Calculated properties

With DD-PBE0 on HSE06 geometries, we obtain for C on Si's site next to S on C's site in 4H-SiC (space group P63mc) (4H polytype, charge +1, spin 1/2, on the hexagonal site of C and the quasi-cubic site of Si, about Cs symmetry, nucleus: S with 3 Si at 2.13 to 2.15 Å, part of the defect, 2.45 Å from the atom with the most spin) an e²Qq/h of ³³S of 14.9 MHz and a ∫(ρ↑ − ρ↓) dV over the atom's Voronoi cell of 0.042 electrons.

Calculations on S on O's site next to a vacancy of Zn in wurtzite ZnO (space group P63mc) (charge -1, spin 1/2, about Cs symmetry, nucleus: S with 3 Zn at 2.30 to 2.31 Å, part of the defect and with the most spin) with r²SCAN on HSE06 geometries (remark: this charge is never the stable one) yield an e²Qq/h of ³³S of -21.0 MHz and a ∫(ρ↑ − ρ↓) dV over the atom's Voronoi cell of 0.426 electrons.

Calculations on a S atom occupying an O lattice site in rock salt magnesium oxide (charge +3, spin 1/2, about C1 symmetry, nucleus: S with 1 O at 1.69 Å and 6 Mg at 2.20 to 2.74 Å, part of the defect and with the most spin) with HSE06 (remark: this charge is never the stable one; the sign means little, as η is near 1) yield an e²Qq/h of ³³S of -50.1 MHz and a quadrupolar asymmetry parameter ηQ of 0.94.

Calculations on S on Si's site next to Te on Si's site in diamond cubic Si (space group Fd-3m) (charge +1, spin 1/2, about Cs symmetry, nucleus: S with 3 Si at 2.29 to 2.31 Å, part of the defect, 2.31 Å from the atom with the most spin) with PBEsol on HSE06 geometries (remark: probably depends on the cell's size; sensitive to the k-mesh) yield an e²Qq/h of ³³S of 27.8 MHz and a ∫(ρ↑ − ρ↓) dV over the atom's Voronoi cell of 0.029 electrons.

With HSE06, we obtain for a Zr atom occupying a Si lattice site next to a S atom occupying an O lattice site in quartz (silica) (space group P3221) (charge +1, spin 1/2, about C1 symmetry, nucleus: S with 1 Si at 2.13 Å and 1 Zr at 2.75 Å, part of the defect and with the most spin) an e²Qq/h of ³³S of -39.7 MHz, a quadrupolar asymmetry parameter ηQ of 0.77, a ∫(ρ↑ − ρ↓) dV over the atom's Voronoi cell of 0.873 electrons, a s-projected spin magnetization within the atom's PAW sphere of 0.017 electrons, a PAW-sphere p spin population of the atom of 0.523 electrons and a d-orbital spin population in the atom's PAW sphere of 0.001 electrons.

Calculations on H in an interstitial position next to a S atom occupying an O lattice site in monoclinic hafnia (space group P21/c) (charge 0, spin 1/2, on the O site with 3 Hf at a mean 2.08 Å, about C1 symmetry, nucleus: S with 1 H at 1.84 Å and 3 Hf at 2.39 to 2.57 Å, part of the defect, 1.84 Å from the atom with the most spin) with r²SCAN on HSE06 geometries (remark: this charge is never the stable one) yield an e²Qq/h of ³³S of -19.4 MHz and a ∫(ρ↑ − ρ↓) dV over the atom's Voronoi cell of 0.307 electrons.

With DD-PBE0 on HSE06 geometries, we obtain for a S atom occupying a Si lattice site in zinc blende Si0.5Ge0.5 (an ordered alloy, charge +1, spin 1/2, about Td symmetry, nucleus: S with 4 Ge at 2.51 Å, part of the defect, 2.51 Å from the atom with the most spin) an e²Qq/h of ³³S of 0.00 MHz and a ∫(ρ↑ − ρ↓) dV over the atom's Voronoi cell of 0.055 electrons.